Computed values

* CaTiCl6 in R-3: rev-vdW-DF2 volume per atom 24.6 Å³ per atom
* orthorhombic Be1 O2 Zn1 in No. 33: r2SCAN+rVV10 crystallographic density Dx 4.94 g/cm3, energy above the lowest-energy combination of other phases 23 meV atom⁻¹, atomization energy per atom 5.14 eV per atom
* Li2HfCl6 in P-31m: HSE06 calculated band gap 5.09 eV
* monoclinic O4 Sb1 Tl3 in No. 13: r2SCAN+rVV10 E_form -1.09 eV per atom
* (101)-oriented triclinic Mg1 O3 W1 surface in No. 2: r²SCAN surface energy σ 1.24 J m-2
* cation-first AlInAs2/GaInAs2 interface with GaInAs2 under +0.25% strain: PBEsol barrier strain magnitude 0.122 %
* monoclinic Ca1 H4 Pt1 in No. 15: r²SCAN total magnetic moment per atom 0.00 μB per atom
* YCu2 in Imma, interstitial H: r²SCAN binding energy of an extra hydrogen atom to the host lattice 0.17 eV, ΔV on adding one H atom 1.7 Å^3, change in total magnetization of the cell upon insertion of one H atom 0.00 μ_B
* monoclinic Cs2 Cu9 Se6 in No. 10: r²SCAN E_form -0.45 eV per atom
* trigonal C1 F2 Y2 in No. 164: r²SCAN E_form -2.71 eV per atom
* Al2O3: α-Al2O3 with 1 Al, 1 F and 2 N added, and 3 O removed, in charge state +2, structure 1a944a: PBEsol E − E_start -2.67 eV
* tetragonal Ba2 H5 K1 Pd1 in No. 140: r²SCAN total magnetic moment per atom 0.00 μB per atom